DFT results

Zr6Al2BC [Fm-3m], 1 + 1 superlattice by PET-OMat-S (machine-learned potential) -> volume per atom 19.1 Å^3/atom
rhombohedral Sc2AsS [No. 166] by HSE12s -> calculated bandgap 0.00 eV